DFT results

| Compound | Space group | Case | observed | Theory | Remark | Result |
|---|---|---|---|---|---|---|
| Ba₂SrW₂O₉ | R-3m, No. 166 | shear strain of +2.25% between the [1-100] and [0001] directions | - | GGA-PBEsol | - | average high-frequency dielectric constant 4.936; polarization-averaged long-wavelength refractive index 2.222 |
| CaZn3SeTe3 | R3m | +1.6% biaxial strain in the (0001) plane | - | GGA-PBEsol | doubtful | average high-frequency dielectric constant 7.568; polarization-averaged long-wavelength refractive index 2.751 |
| BaSrMgMoO6 | F-43m | at 20 GPa | - | r²SCAN | - | average high-frequency dielectric constant 4.612; polarization-averaged long-wavelength refractive index 2.148; signed birefringence (nε − nω) 0.000 |
| Cs₃NaMoWO₈ | P3m1, No. 156 | +0.5% isotropic strain within the (0001) plane | - | r2SCAN+D3(BJ)-ATM | - | average high-frequency dielectric constant 2.707; polarization-averaged long-wavelength refractive index 1.645; signed birefringence (nε − nω) 0.032 |
| CsKGe2F6 | Pm | - | - | GGA-PBEsol | - | average high-frequency dielectric constant 2.499; polarization-averaged long-wavelength refractive index 1.581 |
| CsRb₂InBrCl₃ | Pm, No. 6 | - | - | GGA-PBEsol | - | average high-frequency dielectric constant 2.967; polarization-averaged long-wavelength refractive index 1.722 |
| HfTiGe2O8 | I-4 | - | - | GGA-PBEsol | - | average high-frequency dielectric constant 5.684; polarization-averaged long-wavelength refractive index 2.384; signed birefringence (nε − nω) -0.099 |
| SrCaMo₂O₈ | I-4, No. 82 | - | - | GGA-PBEsol | - | average high-frequency dielectric constant 3.904; polarization-averaged long-wavelength refractive index 1.976; signed birefringence (nε − nω) 0.009 |
| K₃RbCdAs₂ | R3m, No. 160 | - | - | GGA-PBEsol | doubtful | average high-frequency dielectric constant 5.441; polarization-averaged long-wavelength refractive index 2.333 |
| BeCd₂HgTe₄ | I-42m, No. 121 | - | - | GGA-PBEsol | doubtful | average high-frequency dielectric constant 10.08; polarization-averaged long-wavelength refractive index 3.175 |
| zinc-blende BeO | - | - | BeO (P63mc): size of the birefringence 0.014 (single crystal); BeO (hexagonal, P63mc): refractive index 1.72 (at 589 nm); BeO (wurtzite, P63mc): electronic permittivity 2.95 | HLE16 | - | average high-frequency dielectric constant 2.806; polarization-averaged long-wavelength refractive index 1.675; signed birefringence (nε − nω) 0.000 |
| ScAlSi2O7 | C2 | - | - | SG4 | - | average high-frequency dielectric constant 3.410; polarization-averaged long-wavelength refractive index 1.847 |